Calculated properties

When monoclinic MnVAs2Br2 in Pm, #6 is calculated with GGA-PBEsol, the formation energy is -0.31 eV per atom.
When rhombohedral SrHfNi2Sb2 in R3m, #160 is calculated with GGA-PBE, the formation energy is -0.64 eV per atom.
We ran r²SCAN on HgAsSe2 in R-3m and found that its formation energy is -0.02 eV per atom.
We ran MS2 on trigonal CsRbSnF6 in P-3m1, #164 (P-3m1 order with 100% unlike pairs) (remark: doubtful: it includes the strain energy of another functional's geometry) and found that its formation energy is -2.79 eV per atom.
When orthorhombic SrAg2ZrTe4 in Cmm2, #35 is calculated with SevenNet-l3i5 (machine-learned potential), the formation energy is -0.73 eV per atom.
We ran GGA-PBE on tetragonal SnWO5 in I4mm, #107 and found that its formation energy is -1.71 eV per atom.
When orthorhombic Ba2BiNbO6 in Pmm2, #25 is calculated with SevenNet-l3i5 (machine-learned potential), the formation energy is -2.35 eV per atom.
We ran GGA-PBEsol on hexagonal Sr3ReH7 in P63/mmc, #194 and found that its formation energy is -0.47 eV per atom.
We ran GGA-PBEsol on trigonal Ru2Ni5Ge2Si2 in P3m1, #156 and found that its formation energy is -0.32 eV per atom.
We ran RPBE on SnMoO5 in Pm (remark: doubtful: it includes the strain energy of another functional's geometry) and found that its formation energy is -1.47 eV per atom.
When Rb2InAlSe4 in I-42m is calculated with GGA-PBEsol, the formation energy is -0.99 eV per atom.
When hexagonal LiCdSn in P63/mmc, #194 is calculated with GGA-PBE, the formation energy is -0.17 eV per atom.
When orthorhombic GaYBN3 in Cmcm, #63 is calculated with SevenNet-0 (machine-learned potential) (remark: doubtful: it includes the strain energy of another functional's geometry), the formation energy is -0.57 eV per atom.
When monoclinic Pt2Co2SiPd3 in Pm, #6 is calculated with GGA-PBEsol, the formation energy is -0.15 eV per atom.
We ran LDA on beta-PbO (started as Pbcm) (remark: doubtful: it includes the strain energy of another functional's geometry) and found that its formation energy is -1.25 eV per atom. Experimentally, it has a formation enthalpy of -218 kJ/mol (298 K, yellow form).
We ran PW91 on WCo2Cu in P3m1 (remark: doubtful: it includes the strain energy of another functional's geometry) and found that its formation energy is 0.31 eV per atom.
We ran GGA-PBEsol on hexagonal Al3V3N8 in P-6, #174 and found that its formation energy is -0.96 eV per atom.
When tetragonal Nb2Cu in P4/mmm, #123 is calculated with PW91, the formation energy is 0.66 eV per atom.
When trigonal Ga2PSb in P3m1, #156 is calculated with PET-OMAD-S (machine-learned potential), the formation energy is -0.19 eV per atom.
When rhombohedral La3Co2 in R-3, #148 is calculated with GGA-PBEsol, the formation energy is -0.06 eV per atom.
When rhombohedral Bi2Se3 in R-3m, #166 is calculated with MACE-MPA-0+D3(BJ) (machine-learned potential), the formation energy is -0.45 eV per atom. In the lab, it shows a formation enthalpy of -140.2 kJ/mol.
When trigonal CoNiIn in P3m1, #156 is calculated with GGA-PBEsol, the formation energy is 0.10 eV per atom.
When cubic PbZrO3 in Pm-3m, #221 is calculated with WC (remark: doubtful: it includes the strain energy of another functional's geometry), the formation energy is -2.47 eV per atom.
When rhombohedral Ru4SiGe3 in R3, #146 is calculated with vdW-DF-cx (remark: doubtful: it includes the strain energy of another functional's geometry), the formation energy is -0.32 eV per atom.